{"formula": "wurtzite-type GaN with scandium substituted on 50% of the cation sites", "case": "fully relaxed, single Ga24Sc24N48 SQS", "xc": "DFT-LDA", "remark": "the same calculation in r2SCAN+rVV10 missed its lab check", "high-frequency dielectric constant perpendicular to the c axis": 6.37, "electronic dielectric constant along [0001]": 6.68}
{"formula": "wurtzite-type Al0.67Sc0.33N with boron substituted on 8.33% of the cation sites", "case": "(0001) film, in-plane biaxial strain 0%, a single quasi-random Al28Sc16B4N48 configuration", "xc": "DFT (PBEsol)", "remark": "the same calculation in r2SCAN+rVV10 missed its lab check", "high-frequency dielectric constant perpendicular to the c axis": 5.59, "electronic dielectric constant along [0001]": 5.90}